First-principles data

crystal & symmetry & case & functional & remark & result \\
\hline
[WF$_2$(OH)$_3$(H$_2$O)]⁻(aq) & - & spin-1 octahedral complex & ωB97M-V/SMD//B3LYP-D4 with no outer waters & - & WBO(W–F) 0.47; lowest W–hydroxide bond order (Wiberg) 0.70; greatest Wiberg bond index from W to a hydroxido ligand 0.82; W–O(water) Wiberg bond order 0.24 \\
bare monoclinic HfO2(-111) & - & Cl atom (in Cl3Ti; bonded to Ti, and to Hf of the surface) of the adsorbed product of the step TiCl3* → TiCl2* + Cl* (earlier: TiCl4 dissociates at its bond to Cl), coverage 0.76 per nm² & PBEsol ΔSCF on r²SCAN+rVV10 geometries & its lab check passed, but had no case like this; the product may have lower forms & Cl 2p3/2 binding energy (referenced to the vacuum level of the adsorbate-free surface, calibrated to one measured line) 204.57 eV \\
Ta2N & P-31m & Bi migration by the vacancy mechanism, on Ta's site, paired with a vacancy of Ta & PBEsol on r²SCAN geometries & not checked against measurements; activation energies built on it missed their lab check & activation energy for migration within the (001) plane 4.45 eV; upper bound on the migration barrier for three-dimensional diffusion 5.06 eV; maximum saddle-point energy of the dopant-moving jumps, with the lowest dopant–vacancy pair as zero 4.31 eV \\
amorphous In-Zn oxide (In:Zn = 5:1) & - & O atom (bonded to 3 In and 1 Zn; 3.03 Å from the defect) at an O vacancy (charge 0; the missing O was bonded to 1 In and 2 Zn; nearest metals Zn at 1.6 Å, Zn at 1.6 Å, In at 1.8 Å, In at 3.1 Å and In at 3.6 Å) & r2SCAN meta-GGA & such values missed their lab check; a learned potential made the glass; the sign means little, as η is near 1 & C_Q(¹⁷O) 1.27 MHz; electric field gradient asymmetry parameter 0.92 \\
aluminium nitride & - & B incorporated on the Al sublattice neighboring Y incorporated on the Al sublattice (B$_{\mathrm{Al}}$–Y$_{\mathrm{Al}}$), Cs-symmetric defect, net charge 0 & r2SCAN meta-GGA & - & length of the shortest B–N bond at the defect center 1.471 Å; total spin moment m$_{spin}$ 0 Bohr magnetons \\
α-aluminum(III) oxide & R$\bar{3}$c, No. 167 & Ga incorporated on the Al sublattice neighboring Ga incorporated on the Al sublattice (Ga$_{\mathrm{Al}}$–Ga$_{\mathrm{Al}}$), charge +1, spin 1/2, about C1 symmetry, nucleus: Al with 6 O at 1.82 to 1.99 Å, 1.86 Å from the atom with the most spin & PBEsol on HSE06 geometries & the isotropic part lacks core polarization & isotropic ²⁷Al HFCC -16.6 MHz; axial part b of the aluminum-27 hyperfine interaction (A∥ = A$_{iso}$ + 2b) 0.44 MHz \\
P(CH$_3$)$_3$ adsorbed on Al/Cu-terminated θ-CuAl$_2$ (101) slab & - & - & detailed balance with unit sticking on rev-vdW-DF2 & this method missed its lab check on binding energies & log10 of the thermal desorption rate constant k$_{des}$ in s⁻¹ at 200 °C 4.3; log10 of the thermal desorption rate constant k$_{des}$ in s⁻¹ at 300 °C 6.4; log10 of the thermal desorption rate constant k$_{des}$ in s⁻¹ at 400 °C 7.8 \\
gaseous Nb(NtBu)Br & - & name: bromo(tert-butylimido)niobium & G0W0@ωB97X-D3(BJ)//ωB97X-D3(BJ) & not checked against measurements & binding energy of the occupied level numbered 7 from the HOMO, degenerate sets counted once 11.3 eV; binding energy of the occupied level numbered 8 from the HOMO, degenerate sets counted once 12.3 eV; binding energy of the occupied level numbered 9 from the HOMO, degenerate sets counted once 12.4 eV; binding energy of the occupied level numbered 10 from the HOMO, degenerate sets counted once 13.1 eV; binding energy of the occupied level numbered 11 from the HOMO, degenerate sets counted once 13.9 eV; binding energy of the occupied level numbered 12 from the HOMO, degenerate sets counted once 15.2 eV \\
β-trisilicon tetranitride & P6$_3$/m, No. 176 & Al incorporated on the Si sublattice neighboring C incorporated on the Si sublattice (Al$_{\mathrm{Si}}$–C$_{\mathrm{Si}}$), spin-polarized, total moment 1 μB at charge state 0 and 0 μB at charge state -1, not the lowest-energy structure but a metastable one at charge state -1 & HSE06 hybrid DFT & such values missed their lab check & E$_{rel}$ (q = 0, from the q = -1 geometry) 0.87 eV; S$_{HR}$ in charge state 0, from the geometry of charge state -1 13; effective mode energy in charge state 0, one-dimensional 0/-1 configuration coordinate 59 meV; E$_{rel}$ (q = -1, from the q = 0 geometry) 0.96 eV; S$_{HR}$ in charge state -1, from the geometry of charge state 0 13; effective mode energy in charge state -1, one-dimensional 0/-1 configuration coordinate 64 meV \\
water attack on cluster-modeled SiO$_2$ (Si(OH)F$_2$-OSiH$_3$) with Si-O bond rupture in aqueous solution & - & in water alone, 1 additional explicit solvent water, associative mechanism & LC-ωPBE-D3(BJ)/SMD//B3LYP-D4 & this method missed its lab check & Gibbs free energy barrier at 25 °C (largest rise from the reactants or any preceding minimum) 65.5 kJ/mol; decadic logarithm of the Eyring–Polanyi rate per bond in s⁻¹ at 25 °C in neat water 1.3 \\
NiSi$_2$(111)/α-quartz SiO$_2$(0001) coincidence interface with Si and O terminations respectively, Mn on a Si site & - & one solute atom per 0.88 nm², with SiO$_2$ strained 2.4% and 2.4% to fit a 7:4 surface-cell match at 19.1° rotation & DFT (PBEsol) & the same calculation in r2SCAN missed its lab check; an idealized interface, with no sites tried inside the SiO2; the partner has distorted; the conductor would break within itself first; the bare oxygen-rich face may have a lower form & effect of solute on work of separation, per solute atom, Rice-Wang (positive = cohesion-enhancing, negative = embrittling), NiSi$_2$-side fracture surface carrying the solute -0.73 eV \\
anatase TiO2 & I41/amd & interstitial Pt, in the lowest form on its migration path & HSE06 hybrid DFT & not checked against measurements & ΔV$_{rel}$ (q = +2, E$_F$ = E$_V$) 10.6 Å3; relaxation volume for q = +2, E$_F$ at the CBM 10.2 Å3 \\
nickel monoaluminide & Pm$\bar{3}$m, No. 221 & P randomly substituted for Al, concentration 24% on the aluminum sublattice, 11.8 per 100 sites overall & DFT (PBEsol) & many defects may have changed form on relaxing; not fully relaxed & RMS atomic displacement from lattice sites 0.27 Å; largest eigenvalue of the strain tensor relative to the volume-matched perfect crystal, in any cell, accurate to within 2 points 1.6 % \\
Tb-doped antipolar orthorhombic Pbca HfO$_2$ with 6.25% Tb on the cation sites and 1.56% charge-compensating O vacancies on the O sites & - & zero external stress, random alloy modelled by one Hf$_{30}$Tb$_2$O$_{63}$ SQS & r2SCAN meta-GGA & not checked against measurements; 4f levels left out & calculated band gap (counting any defect levels) 4.49 eV \\
a-Ga-Zn-O (cation ratio Ga:Zn = 1:5) & - & Zn atom (bonded to 4 O; 3.34 Å from the defect) at interstitial H (charge +1; as a hydroxyl; nearest metals Zn at 2.5 Å, Zn at 2.6 Å, Zn at 2.6 Å, Zn at 2.7 Å and Zn at 2.7 Å) & LAK on r²SCAN geometries & such values missed their lab check; a learned potential made the glass; includes a lasting rearrangement of the glass; the sign means little, as η is near 1 & QCC C_Q for Zn-67 -17.9 MHz \\
an O vacancy near the interface of Al2O3 on In0.5Ga0.5As(110) & - & 0.3 Å into the amorphous Al2O3 from interface 1, the upper (110) face of In0.5Ga0.5As against Al2O3, at a site bonded to 2 Al + 1 Ga, Fermi level at the VBM of In0.5Ga0.5As, against O2 molecules & HSE06 hybrid DFT & one site in one model; includes a wider rearrangement of the stack; the carrier is trapped on other atoms nearby; not converged with the cell's size; not checked against measurements & ΔE$_f$, charge state +1 3.79 eV \\